Simulation summary

| formula | symmetry | case | theory | remark | result |
|---|---|---|---|---|---|
| RbCu4S3 | P4/mmm | P substituting for S (8-fold site), 1 in 12 | r2SCAN | - | density of states within about 0.4 eV of the Fermi level 0.404 states/eV per atom |
| monoclinic Ag | C2/m, #12 | - | LAK | - | density of states within about 0.4 eV of the Fermi level 0.263 states/eV per atom |
| CoPI | Pca21 | - | rev-vdW-DF2 | - | density of states within about 0.4 eV of the Fermi level 0.641 states/eV per atom |
| tetragonal Hf₂Au | I4/mmm, #139 | vanadium incorporated on the Hf sublattice, 1-in-18 doping, with -0.75% equibiaxial strain parallel to (001) | PBE | - | density of states within about 0.4 eV of the Fermi level 0.548 states/eV per atom |
| rhombohedral InGaBi₂ | R-3m, #166 | - | PBE | - | density of states within about 0.4 eV of the Fermi level 0.584 states/eV per atom |
| L10 NiCu | P4/mmm, #123 | Mn incorporated on the Cu sublattice (MnCu), sublattice concentration 1/16 | PBE | doubtful | density of states within about 0.4 eV of the Fermi level 1.091 states/eV per atom; spin polarisation near the Fermi level -15.77 % |
| A15 Nb₃Ir | - | neutral Nb antisite on the Ir site (NbIr), 32-atom simulation cell | BLYP | - | density of states within about 0.4 eV of the Fermi level 0.835 states/eV per atom |
| Ti6CN5 | P2/m | - | BLYP | - | density of states within about 0.4 eV of the Fermi level 0.390 states/eV per atom |
| β-tin Si | I4₁/amd, #141 | substitutional Ga (GaSi), sublattice concentration 1/32 | PBE | - | density of states within about 0.4 eV of the Fermi level 0.368 states/eV per atom |
| tetragonal YPt₂Si₂ | P4/nmm, #129 | neutral Pt vacancy defect (VPt) (5-fold site), 30-atom simulation cell | BLYP | - | density of states within about 0.4 eV of the Fermi level 0.467 states/eV per atom |
| trigonal Ta₂AgCu₃ | P3m1, #156 | W incorporated on the Ta sublattice (WTa) (next to 3 Ag, 3 Cu and 6 Ta), dopant: W, 12.5% | r2SCAN | - | density of states within about 0.4 eV of the Fermi level 0.540 states/eV per atom |
| orthorhombic Ti₂CuAl | Cmmm, #65 | - | PBEsol | - | density of states within about 0.4 eV of the Fermi level 0.969 states/eV per atom; shear modulus (Hill average) 53.65 GPa; Young's modulus (Hill average) 141.5 GPa; Poisson's ratio (Hill average) 0.318 |
| monoclinic Sn₂Si₄C₅Ge | Cm, #8 | - | LDA | - | density of states within about 0.4 eV of the Fermi level 0.079 states/eV per atom |
| Ta2NbSi6 | C222 | Al substituting for Si (next to 3 Nb, 9 Si and 2 Ta), 4.17% Al | PBEsol | - | density of states within about 0.4 eV of the Fermi level 0.308 states/eV per atom |
| orthorhombic Mg₂Cd | Cmcm, #63 | Zn incorporated on the Mg sublattice (ZnMg) (next to 6 Cd and 6 Mg), sublattice concentration 1/24 | PBE | doubtful | density of states within about 0.4 eV of the Fermi level 0.313 states/eV per atom |
| trigonal GeSi₁₄C | P3m1, #156 | - | r2SCAN | - | density of states within about 0.4 eV of the Fermi level 0.058 states/eV per atom |